First-principles data

1. In5Ag9 in P3m1, No. 156, Cd on the In site (CdIn) (site 4 of 5), 20% Cd-doped: HSE06 N(E) within ~0.4 eV of EF 0.273 states/eV per atom
2. Sn2SrCs2Se4 in C2/m, No. 12, neutral Sn antisite on the Se site (SnSe) (7-fold site), periodic cell with 27 atoms: DD-r2SCANH computed largest Eg near the Fermi energy 1.209 eV, computed gap between the highest occupied and lowest unoccupied levels 1.209 eV, total magnetic moment per cell 2 μB, highest spin magnetic moment among all atomic sites 0.644 μB
3. Sc4Y3N7 in Immm, No. 71, C on the N site (CN) (site 3 of 4), 1/14 substitution: PBEsol (remark: doubtful: the moment doesn't fit the electron count, so bands are partly filled on this k-mesh) computed gap between the highest occupied and lowest unoccupied levels 0.000 eV
4. 211 MAX phase AlTa2C, Mn on the Al site (MnAl), 25% Mn-doped: PBEsol a 3.057 Å, unit cell dimension c 13.65 Å, doped-site bond distance d_avg, averaged over the 12 nearest neighbours 2.839 Å, relative change in mean atomic volume -2.137 %